Computed values

PET-OMat-S (machine-learned potential) predicts that Hf3Zr3N8 (space group R-3m) has a formation energy of -1.67 eV per atom.
WC gives GeO8Si2Sn (space group Pm) a calculated band gap of 2.27 eV.
SevenNet-l3i5 (machine-learned potential) predicts that a neutral silicon monovacancy (V_Si) (site 2 of 4) in C5Ge3Si4Sn4 (space group Pm) (relative to the pure elements, supercell of 32 atoms) has an E_f of 0.90 eV.
PBEsol+D3(BJ) gives an As2K4Zn(11-20) slab (space group R-3m) (t_film = 14.2 Å) a calculated lowest direct band-gap energy E_dir of 0.447 eV.
PBE predicts that a neutral H interstitial in AlIn3O6 (space group R3) (40-atom cell) has a maximum host-atom displacement Δr_max of 0.240 Å.
PET-OMat-S (machine-learned potential) gives a neutral nitrogen monovacancy (V_N) in cubic scandium nitride (Sc-rich limit, 32-atom supercell) an E_f of -0.48 eV.
AM05 gives C3GeSi5Sn (space group Cm) (remark: doubtful: it includes the strain energy of another functional's geometry) a ΔE_mix vs. Cm Si5C3Ge2 and Cm Si5C3Sn2 of 8.356 meV/atom.
r2SCAN predicts that Pb2Se2SnTe (space group Imm2) (remark: doubtful: it includes the strain energy of another functional's geometry) has a formation energy of -0.52 eV per atom.